Calculated properties

* Li5AuTa2Te8 [P-42m]: DFT (r2SCAN) shear modulus 5 GPa, Young's modulus 12 GPa
* La2Al2TeSe5 [Amm2]: r2SCAN+D4 shear modulus 36 GPa, Young's modulus 92 GPa
* Fe2VAl [P4/mmm]: DFT (r2SCAN) shear modulus 152 GPa, Young's modulus 360 GPa
* Pd3NaB2 [P6/mmm]: DFT (r2SCAN) shear modulus 62 GPa, Young's modulus 165 GPa